Computed values

With PBEsol, we obtain for an In dopant on a Ge site (InGe) (6-fold site) in orthorhombic CaGe2O5 (1 of 8 replaced) a total magnetic moment per cell of 1 μB and a highest spin magnetic moment among all atomic sites of 0.170 μB.
With PBEsol, we obtain for the (101) face of Al2Co3W (P4/mmm) (film thickness 10.5 Å) a surface energy per unit area of 3.1 J/m2.
With mBEEF, we obtain for a N dopant on an O site (NO) in In2BaO4 (I4_1/amd) (1 of 16 replaced) a total magnetic moment per cell of 0.999 μB and a highest spin magnetic moment among all atomic sites of 0.595 μB.
Calculations on a neutral P vacancy (next to 3 Al and 1 Ga) in GaAl2P2As (Cm) (36-atom cell, from the pure elements) with r2SCAN yield a formation energy of 4.6 eV.